InGaZnO4 (P2/m, No. 10), Cr_{Ga} defect, Ga and Zn ordered in rows, charge +1, spin 1, about Cs symmetry, nucleus: O with 1 Cr at 1.90 Å and 3 In at 2.23 to 2.27 Å, 1.9 Å from the atom with the most spin / HSE / ¹⁷O Fermi contact term: 2.37 MHz / ¹⁷O dipolar hyperfine coupling T (A∥ = a_iso + 2T): 2.22 MHz / ¹⁷O nuclear quadrupole coupling e²Qq/h: -2.03 MHz / asymmetry parameter η: 0.08 / spin-up minus spin-down electron count in the atom's Voronoi cell: 0.022 electrons / s contribution to the site's PAW-sphere spin magnetisation: -0.001 electrons
OH-terminated amorphous SiO2 (4.1 OH nm⁻²), reaction O-[C6H15Si]* + MoCl5 → O-MoCl4* + [C6H15Si]Cl at a full inhibitor layer of (tert-butyl)(dimethylamino)dimethylsilane (bound by SiMe2(tBu)(NMe2) + H* → SiC6H15* + C2H7N; 2.1 per nm²), 1.45 nm² cell / optB88-vdW//r²SCAN+rVV10 (remark: not checked against measurements; a higher saddle may lie on the way; one patch of a glass that a learned potential made; the slab has a lower form) / apparent barrier (transition state vs. separated reactants): 2.17 eV / surface reaction barrier starting from the adsorbed state: 3.12 eV
bare Ge(100), with buckled dimers (p(2×2)), surface Ge atom (bonded to 3 Ge, and to Br of the adsorbate; 0.5 Å below the adsorbate-free surface's top heavy atom) beside reacted HBr (split into Br (on Ge) and H (on Ge)), coverage 0.78 per nm² / r²SCAN+rVV10 (remark: other products may be lower) / minimum Ge–Ge bond length: 2.46 Å / longest Ge–Ge bond length: 2.51 Å / distance from surface Ge to the bonded Br atom of the adsorbate: 2.35 Å
hydroxylated monoclinic HfO2(-111), with 2.3 terminal OH and 2.3 bridging OH per nm², Ti atom (bonded to 4 Cl, and to O of the surface) of intact adsorbed TiCl4, coverage 0.76 per nm² / HSE06 ΔSCF on r²SCAN+rVV10 geometries (remark: its lab check passed, but had no case like this; its calibration, in a metal, may not carry over; a bond of the surface opens; less sure, as electrons probably drifted into a level that the hole pulls down; less sure for a transition metal in a compound) / binding energy E_b of the titanium 2p3/2 level with respect to the vacuum level of the surface without adsorbates (calibrated to one measured line): 463.24 eV